Computed values

tetragonal Sn2In (I4/mmm) by r²SCAN+rVV10+SOC -> N(E) within ~0.2 eV of EF 0.491 states/eV per atom
MoNb, (110)-cut slab, thickness ~9 Å, Ti replacing the outermost Nb atoms by r2SCAN (remark: doubtful) -> N(E) within ~0.2 eV of EF 1.140 states/eV per atom
orthorhombic MoTaV2S8 (Pmm2), I on the S site (site 4 of 4), site fraction 1/16 by rVV10 -> N(E) within ~0.4 eV of EF 0.513 states/eV per atom, spin polarisation near the Fermi level -8.31 %, net spin magnetic moment per cell 2.234 μ_B, largest local magnetic moment (spin contribution) 0.690 μ_B
tetragonal PdPtZr6 (I4/mmm), (100) surface plane, 7.0 Å thick by HSE06 -> computed bandgap energy 0.00 eV
trigonal Ti6N (P-31m) by LDA -> N(E) within ~0.4 eV of EF 1.008 states/eV per atom
FeIr4Zn, (110) film, about 8 Å thick, with Mn for the outermost Fe by LDA -> N(E) within ~0.2 eV of EF 1.165 states/eV per atom, spin polarisation near the Fermi level 5.20 %, largest local magnetic moment (spin contribution) 3.257 μ_B
trigonal NiPd2Te6 (P-31m), (10-10) surface plane, 11.9 Å thick by HSE06 -> work function Φ 4.71 eV
monoclinic WTa3B4 (Cm) by r2SCAN -> heat of formation -0.75 eV atom⁻¹
triclinic CuAg8 (P-1), (010) surface plane, 9.7 Å thick by SevenNet-0 (machine-learned potential) -> E_surf 0.87 J/m^2
trigonal InAg3Mg2 (P-3m1), (10-10) surface plane, 4.1 Å thick by vdW-DF-cx -> work function Φ 3.35 eV
Ti7C2N5 (R-3m) by rSCAN (remark: doubtful: it includes the strain energy of another functional's geometry) -> heat of formation -1.73 eV atom⁻¹
hexagonal Nb4TaHfN6 (P-6m2), Bi on the Nb site (site 1 of 2), 25% Bi substitution by r2SCAN -> mean dopant-site bond length (CN = 6) 2.853 Å, relative change in mean atomic volume 14.08 %
orthorhombic CdSeO4 (Pmn2_1), (100) surface plane, 13.1 Å thick by LDA (remark: doubtful: it includes the strain energy of another functional's geometry) -> E_surf 0.51 J/m^2
rhombohedral SnAg5 (R32) by N12 -> N(E) within ~0.4 eV of EF 0.284 states/eV per atom
Zr3W3N4 (C2) by PBEsol (remark: without LO-TO splitting) -> highest-frequency Γ mode without LO–TO splitting 641 cm⁻¹
Ga5InTe3Se3, neutral Se vacancy (site 1 of 3) in a sheet, 36 atoms/cell by r2SCAN -> z_max − z_min of the atomic positions 5.673 Å, average outward breathing displacement of the defect's nearest neighbours -0.094 Å, largest displacement magnitude among host-lattice atoms 0.657 Å
Hf2TiNbN4 (R3m) by r2SCAN -> unit-cell edge length a 3.135 Å, c 30.66 Å, mass per unit volume 10.57 g/cm^3, mean NN distance 2.197 Å, minimum interatomic distance 2.126 Å
tetragonal In2PdMg5 (I4/mmm) by r2SCAN (remark: doubtful) -> ΔE_mix vs. Pm-3m Pd3In and Pm-3m Mg3In -50.62 meV atom⁻¹
tetragonal RhW (P4/mmm), (110) surface plane, 11.6 Å thick by WC -> computed bandgap energy 0.00 eV [measured: bulk RhW (phase not stated): band gap 0 eV (a metal, no gap)]
TaMoN (P4/nmm), Sb substituting for Mo, 25% Sb by vdW-DF3-opt2 -> N(E) within ~0.4 eV of EF 0.411 states/eV per atom
monoclinic Si11Ge (C2) by r2SCAN -> average bond length from Ge to its 4 closest atoms 2.413 Å, average bond length from Si to its 4 closest atoms 2.381 Å
tetragonal ordered PbS0.5Se0.5 (I4_1/amd) by r2SCAN -> mean atomic volume 28.1 Å³/atom
orthorhombic ordered In0.5Al0.5P (Pmm2), neutral P vacancy (site 5 of 6), supercell size: 24 atoms, reference: pure elements by HSE06 (remark: doubtful: it includes the strain energy of another functional's geometry) -> defect formation energy 3.58 eV
tetragonal CuNi8 (I4/mmm) by PBEsol+DMFT -> maximum long-time d-shell magnetic moment in the paramagnetic phase 0.325 μ_B, maximum instantaneous local moment of a d shell 1.035 μ_B, quasiparticle mass renormalisation 2.268